{"compound": "AlN in the flat-layer P6_3/mmc-type hexagonal structure (planarity imposed), with Mg on 16.7% and Hf on 16.7% of cation sites", "system": "clamped to the wurtzite phase's (0001) plane at -3% biaxial strain, one quasi-random Al32Mg8Hf8N48 cell", "method": "r²SCAN", "remark": "not checked against measurements", "lattice parameter a [Å]": 3.142, "cell length c [Å]": 4.749}
{"compound": "initially bare W(110), after adsorbing 4.7 N per nm²", "system": "0.85 nm² cell", "method": "rev-vdW-DF2//r2SCAN+rVV10", "remark": "r2SCAN+rVV10 missed its lab check on level shifts", "electronic work function [eV]": 5.35, "work-function difference, modified minus unmodified surface [eV]": 0.35}
{"compound": "reaction Rh(hfac)(CO)2* → Rh(CO)2* + hfac* on Rh(111) precovered with 23.5 B per nm²", "system": "1.57 nm² cell, hfac: hexafluoroacetylacetonate", "method": "rev-vdW-DF2", "remark": "this method missed its lab check on clean surfaces' barriers; the layer has a lower arrangement that the search missed; the saddle has no imaginary mode on a rigid slab; the surface itself rearranges; the search may have missed a lower arrangement of the layer; DFT didn't follow the whole path; an earlier saddle may be higher", "transition-state energy referenced to the vapor-phase reactant [eV]": -3.06, "E_TS(covered) − E_TS(clean), both relative to the gas phase [eV]": -0.55}
{"compound": "alpha-cristobalite SiO2 (101) surface carrying 4.9 × 10¹⁴ single silanols/cm²", "system": "gain peak (mostly the O-H stretch of weakly hydrogen-bonded OH bonded to Si; the lower in wavenumber of 2 such) in the infrared difference spectrum (after less before, reacting groups only, field normal to the surface, 20 cm-1 line width) of the step O-SiMe3* + [AlMe2(OiPr)]2 → O-Al2Me3(OiPr)2* + SiMe4 (earlier: SiMe3(NMe2) binds at O-H and loses NMe2 as HNMe2), 1.6 nm² cell", "method": "r2SCAN+rVV10", "remark": "not checked against measurements; the product may have lower forms", "gain in integrated IR intensity per cell, taken as that of one line of matching height [km/mol]": 73}
{"compound": "amorphous In-Ga-Zn-O (In:Ga:Zn = 3:2:1)", "system": "Zn atom (bonded to 4 O; 2.50 Å from the defect) at interstitial H (charge +1; as a hydroxyl; nearest metals Zn at 2.4 Å, In at 2.5 Å, Zn at 2.5 Å, Ga at 2.6 Å and Zn at 2.7 Å)", "method": "HSE06 on r2SCAN geometries", "remark": "such values missed their lab check; a learned potential made the glass", "QCC C_Q for Zn-67 [MHz]": 30.5}
{"compound": "the reaction Ru(C6H6)(chd)* → Ru(C6H6)* + chd* on Ru(10-15) precovered with 5.9 O per nm²", "system": "1.69 nm² cell, chd: 1,3-cyclohexadiene", "method": "harmonic transition-state theory on optB88-vdW//rev-vdW-DF2", "remark": "the same calculation in rev-vdW-DF2 missed its lab check on clean surfaces' barriers; the barrier may be far too high, as the path may not begin at the reactant's lowest pose; the layer rearranges into a higher form than its reference, and a lower one may exist; the search may have missed a lower arrangement of the layer; no saddle was found on the path; may be too fast, as any rise to the separated fragments isn't counted", "log10 γ (reaction probability per gas-phase collision with the surface, no blocking by the layer, 300 °C)": 0.0}
{"compound": "Si", "system": "Li–Pt complex (Li_{i}–Pt_{Si}), charge +1, C3v symmetry, atom: the defect's Li, with 9 Si and 1 Pt as neighbours", "method": "HSE06 at r2SCAN's lattice", "remark": "the ground state's spin is unsure", "Einstein wavenumber ν̃_E in the stiffest direction with the remaining atoms held fixed (supercell of 64 sites, one k-point) [cm⁻¹]": 426}
{"compound": "6-cation-layer rutile (P42/mnm) GeO2(110) slab in vacuum", "system": "2×1 cell, bare, doped with 2 La for Ge and 1 O vacancy per 36 Å² cell, dopants in the second cation layer", "method": "r2SCAN+rVV10", "remark": "not checked against measurements", "solution energy (taking up hexagonal La2O3 and giving off rutile GeO2) [eV per La]": 0.773, "dopant-induced shift in the vacuum-level step ΔE_vac (dopant side minus far side) [eV]": -1.60}
{"compound": "Ge(100)-(2×1), with one H on each dimer atom, after adsorbing 2.3 HCl per nm²", "system": "1.28 nm² cell", "method": "r2SCAN+rVV10", "remark": "a rebuilt layer, which a real surface needn't reach", "number of cleaved back bonds in the supercell": 5}
{"compound": "(0001) face of beta-Si3N4 carrying 6.0 NH2 sites and 6.0 NH sites per nm²", "system": "band of the antisymmetric Si-N stretch of NH2 bonded to two Si (one mode per cell) at the reacting site before the step N-MoF5* + NH3 → N-MoF4(NH2)* + HF (earlier: MoF6 binds at N-H and loses F as HF; one surface proton had also moved), 1.5 nm² cell", "method": "PBEsol", "remark": "such values missed their lab check in r2SCAN+rVV10; less sure, as it couples to atoms that were held", "harmonic wavenumber [cm⁻¹]": 729}
{"compound": "initially bare cubic TaN(100), after replacing 2.6 N per nm² by 3 F each", "system": "removal of one surface atom as TaF(g), 0.77 nm² cell", "method": "RPBE//r2SCAN+rVV10", "remark": "not checked against measurements; an upper bound; its electronic state is in doubt; r2SCAN+rVV10's magnetism here may be an artefact; the starting surface has a lower form", "energy of removal at the most favourable site found, using surface ligands where any are needed [eV]": 6.65}
{"compound": "SiH3Cl adsorbed on Ru/Si-terminated CsCl-type RuSi(110) precovered with 14.4 Si per nm²", "system": "0.97 nm² cell", "method": "rev-vdW-DF2", "Si–H bond length in the adsorbate [Å]": 1.49, "Si–Cl bond length in the adsorbate [Å]": 2.08}
{"compound": "Mg-substituted GaAlAs2 (P-4m2, 12.5% of the Al sublattice, dopant concentration 1.4×10²¹ cm⁻³)", "system": "ordered alloy, periodic array of neutral dopants, at the undoped r2SCAN lattice, no spin-orbit coupling", "method": "LAK on r2SCAN geometries", "remark": "not checked against measurements", "distance of E_F below the VB edge (undoped host, equal number of holes, jellium countercharge) [eV]": 0.284}
{"compound": "an intermediate of the gas-phase silylation Pt(CH3)2(cod) + SiH2Cl2 → Pt(SiHCl2)(CH3)(cod) + CH4", "system": "singlet, whose only reacting bonds are the old Pt-C and the new Pt-Si; cod: 1,5-cyclooctadiene", "method": "PW6B95-D3(BJ)//ωB97X-D3(BJ)", "remark": "not checked against measurements", "enthalpy relative to the separated reactants at 298 K [kJ mol⁻¹]": -14.3}
{"compound": "amorphous Ga2O3", "system": "Ga atom (bonded to 4 O; 3.53 Å from the defect) at interstitial H (charge -1; as H on metal; nearest metals Ga at 1.5 Å, Ga at 2.5 Å, Ga at 2.8 Å, Ga at 3.2 Å and Ga at 3.4 Å)", "method": "LAK on r2SCAN geometries", "remark": "such values missed their lab check; a learned potential made the glass; usually not the lowest form at this charge", "NQCC C_Q for Ga-71 [MHz]": -17.0}
{"compound": "amorphous In-Ga-Zn oxide (In:Ga:Zn = 5:1:3)", "system": "O atom (neighbours In at 2.05 Å (which has 5 O), Zn at 2.05 Å (4 O), Zn at 2.06 Å (4 O), In at 2.16 Å (5 O); 2.5 Å from the defect) at an O vacancy (charge +2; the missing O was bonded to 2 In and 2 Zn; nearest metals In at 2.3 Å, In at 2.5 Å, Zn at 2.5 Å, Zn at 2.7 Å and Zn at 2.8 Å), 1 eV broadening, energy scale calibrated to ZnO's measured peak", "method": "LAK with a full core hole on r2SCAN geometries", "remark": "such values missed their lab check; a learned potential made the glass; includes a lasting rearrangement of the glass", "oxygen K-edge photoabsorption onset (defined by σ reaching 0.25 Mb) [eV]": 531.68, "normalized first moment of the O K-edge XAS spectrum over 528–548 eV [eV]": 538.36, "O K-edge XAS peak position (1st of 4 peaks) [eV]": 532.9, "O K-edge absorption peak energy (2nd of 4 peaks) [eV]": 534.3, "O K-edge absorption peak energy (3rd of 4 peaks) [eV]": 536.2, "O K-edge XANES peak energy (peak 4 of 4) [eV]": 539.8}
{"compound": "AlH(CH3)2* dissociation to AlH(CH3)* and CH3* on the Al-terminated RuAl(100) surface at a precoverage of 22.3 Ru nm⁻²", "system": "1.07 nm² cell", "method": "rev-vdW-DF2", "remark": "this method missed its lab check on clean surfaces' barriers; a bond is so stretched that an adsorbate may be little more than its pieces; the program warned about an electronic state; the surface itself rearranges; the layer rearranges into a lower form than its reference; the layer has a lower arrangement that the search missed; the layer is metastable; further bonds break past the saddle", "reverse activation barrier from the separately adsorbed products [eV]": 0.67}
{"compound": "atomic nitrogen occupying a subsurface interstice of the stepped Mo(321) facet", "system": "the most weakly bound atom of an adsorbed layer of 10.8 N atoms/nm² (6 per cell), with the others left on the surface, most stable site up to 2.15 Å deep", "method": "BEEF-vdW on rescaled rev-vdW-DF2 geometries", "remark": "the same calculation in rev-vdW-DF2 missed its lab check on pure metals; metastable, as a structure with another adatom moved lies lower", "energy relative to adsorbed N [eV]": 0.73}
{"compound": "indium zinc oxide (amorphous, 1 In per 3 Zn)", "system": "O atom (bonded to 2 In and 2 Zn; 2.19 Å from the defect) at an O vacancy (charge +2; the missing O was bonded to 1 In and 2 Zn; nearest metals Zn at 2.2 Å, In at 2.2 Å, Zn at 2.2 Å, Zn at 2.5 Å and Zn at 2.8 Å)", "method": "LAK on r2SCAN geometries", "remark": "such values missed their lab check; a learned potential made the glass", "¹⁷O NMR quadrupolar coupling parameter C_Q [MHz]": 2.12}
{"compound": "HfZrO4", "space_group": "Pc, No. 7", "system": "Au-for-Hf substitution (Au_{Hf}), net spin 1 μB at charge 0 and 0 μB at charge -1", "method": "HSE06", "remark": "such values missed their lab check", "relaxation energy in charge state 0, from the equilibrium geometry of charge state -1 [eV]": 1.10, "S (q = 0, from the q = -1 geometry)": 30, "ħΩ (charge 0, 0/-1 configuration coordinate) [meV]": 30, "relaxation energy in charge state -1, from the equilibrium geometry of charge state 0 [eV]": 1.16, "S (q = -1, from the q = 0 geometry)": 39, "ħΩ (charge -1, 0/-1 configuration coordinate) [meV]": 25}
{"compound": "4H-SiC", "system": "Sc–F complex (Sc_{Si}–F_{C}), 4H polytype, charge -1, spin 1/2, on the hexagonal site of Si and the quasi-cubic site of C, about Cs symmetry, nucleus: Si with 4 C at 1.84 to 1.89 Å, 5.16 Å from the atom with the most spin, mean of 2 alike", "method": "PBEsol on HSE06 geometries", "remark": "the isotropic part lacks core polarization", "Si-29 contact hyperfine constant [MHz]": -8.02, "A_dip(²⁹Si) (A∥ = A_iso + 2A_dip) [MHz]": -0.86}
{"compound": "La2O3(0001) (hexagonal, hydroxylated, 10.0 OH/nm²)", "system": "surface O atom (bonded to 2 La, and to Al of the adsorbate; accepting an H bond from O; 0.4 Å below the adsorbate-free surface's top heavy atom) beside the adsorbed product of the step O-H* + O-AlMe2* → (O)2AlMe* + CH4 (earlier: AlMe3 monomer binds at O-H and loses Me as CH4), coverage 0.83 per nm²", "method": "PBEsol ΔSCF on r2SCAN+rVV10 geometries", "remark": "its lab check passed, but had no case like this; one of several forms of this termination; the surface is metastable, as it has a lower form; the substrate's O line converged slowly; the product may have lower forms; a little less sure, as it converged slowly", "ΔE_B(O 1s) relative to the substrate line [eV]": 0.43}
{"compound": "interstitial H near the interface of SiO2 on relaxed Si0.25Ge0.75(001)", "system": "5.7 Å into the amorphous SiO2 from interface 2, bonded to 1 O at charge +1, bonded to 1 Si at charge -1", "method": "HSE06", "remark": "one site in one model", "net spin magnetic moment in charge state +1 [Bohr magnetons]": 0.00, "d_min of the H atom (bond to O, q = +1) [Å]": 0.993, "IAO atomic charge of H for the defect in charge state +1 [e]": 0.42}
{"compound": "gaseous TiH(vinyl)3", "system": "name: hydridotrivinyltitanium", "method": "ωB97M-V without VV10//ωB97X-D3(BJ)", "remark": "not checked against measurements", "mean static electronic polarisability [Å^3]": 16.5}
{"compound": "gas-phase protonolysis TS for Ga(C2H5)2Cl + HCl → Ga(C2H5)Cl2 + C2H6", "system": "singlet path", "method": "ωB97X-D3(BJ)", "r(H–C) for the bond being formed [Å]": 1.54, "H–C Mayer bond order (forming bond)": 0.25}
{"compound": "bare RuO2(110) surface", "system": "etch step NF3(g) → F (on 1 Ru) + NF2 (on 1 Ru) (NF3 breaking its N-F bond), 1.18 nm² cell", "method": "RPBE//r2SCAN+rVV10", "remark": "not checked against measurements; its electronic state is in doubt; r2SCAN+rVV10's magnetism here may be an artefact", "intrinsic activation energy (relative to the adsorbed reactant) [eV]": 0.20, "energy of the TS referenced to the separated reactants [eV]": 0.32, "barrier height for the reverse reaction [eV]": 1.92, "highest overall barrier between any state and a later state on the energy profile [eV]": 0.32}
{"compound": "ZnSe", "system": "vacancy–Li complex (Va_{Se}–Li_{Zn}), charge -1, atom: Zn with 3 Se at 2.52 to 2.60 Å and 2 Zn at 2.97 to 2.98 Å, 1.9 Å from the defect", "method": "PBEsol ΔSCF on r2SCAN geometries", "remark": "such values missed their lab check, which had only other elements", "E_B(Zn 2p) − E_B(Zn 2p, perfect crystal) [eV]": -0.25}
{"compound": "(0001) LaF3 surface", "system": "reaction La* + 3 F* + 3 H2O(g) → La vacancy + La(OH)3(g) + 3 HF(g) at a top La atom (originally bonded to 9 F), 1.33 nm² cell", "method": "ωB97M-V//r2SCAN+rVV10", "remark": "r2SCAN+rVV10 missed its lab check on which materials etch", "total reaction energy per atom removed [eV]": 8.58}
{"compound": "Ni3Sn4", "space_group": "C2/m, No. 12", "method": "r2SCAN + SOC + Boltzmann transport", "remark": "the same calculation in r2SCAN missed its lab check", "ρ_xx at 373 K (phonon-limited, along a) [uOhm cm]": 27.2, "ρ_yy at 373 K (phonon-limited, along b) [uOhm cm]": 12.2, "phonon-limited resistivity at 373 K, zz component [uOhm cm]": 22.6, "off-diagonal xz component of the phonon-limited resistivity tensor at 373 K [uOhm cm]": 8.33, "average electrical resistivity over crystal directions at 373 K, phonon scattering only [uOhm cm]": 17.3}
{"compound": "PtAl2", "space_group": "Fm-3m, No. 225", "system": "suspended (110)-oriented film, 1.88 nm in thickness,, 9 atomic layers", "method": "PBEsol on rescaled r2SCAN geometries", "N(E_F) [states/(eV atom)]": 0.421}
{"compound": "Zr single atom + 2 V_S2 (adjacent columns) in free-standing 1H-WS2 monolayer", "system": "where it lands, in a periodic sheet of 77 atoms", "method": "r2SCAN+rVV10", "HOMO energy relative to the vacuum level on the atom's side [eV]": -5.25, "bottom empty electronic level, measured from the vacuum level on the side where the atom sits [eV]": -4.30}
{"compound": "bixbyite In2O3", "space_group": "Ia-3, No. 206", "system": "Mg-for-In substitution (Mg_{In}), charge -1, S6 symmetry, atom: the defect's Mg, with 6 O as neighbours", "method": "r²SCAN", "highest single-atom vibrational wavenumber with all other atoms frozen [cm⁻¹]": 316, "middle principal Einstein frequency of the atom with the rest of the lattice held fixed [cm⁻¹]": 316, "Einstein wavenumber along the softest principal axis (all other atoms fixed) [cm⁻¹]": 263}